Calculated properties

compound & system & functional & remark & log10 of the reaction rate per free site (s⁻¹) from the gas phase at 1 Torr and 100 °C & log10 of the reaction rate per free site (s⁻¹) from the gas phase at 1 Torr and 200 °C & log10 of the reaction rate per free site (s⁻¹) from the gas phase at 1 Torr and 300 °C & log10 of the reaction rate per free site (s⁻¹) from the gas phase at 1 Torr and 400 °C & log_10 k(100 °C) for barrier crossing by the adsorbed reactant (k in s⁻¹) & log_10 k(200 °C) for barrier crossing by the adsorbed reactant (k in s⁻¹) \\
\hline
hydroxylated α-cristobalite SiO$_2$(101) (single silanols, 4.9 OH/nm²) & reaction Ge-O-H* + ZnEt2 → Ge-O-ZnEt* + C2H6 (next cycle's ligand exchange; following O-H* + GeCl4 → O-GeCl3* + HCl and then O-GeCl3* + H2O → O-GeCl2(OH)* + HCl and then O-GeCl2(OH)* + H2O → O-GeCl(OH)2* + HCl and then O-GeCl(OH)2* + H2O → O-Ge(OH)3* + HCl; the grafted Ge is bonded to one O of the surface), 1.63 nm² cell & transition-state theory on HSE06-D3(BJ)//r2SCAN+rVV10 & r2SCAN+rVV10 missed its lab check on barriers & -0.5 & -0.3 & -0.1 & 0.0 & 1.8 & 4.1 \\